Calculated properties

Ta$_2$SrN$_4$ [Cmcm], (110) surface plane | r²SCAN | γ$_{surf}$ 0.99 J/m^2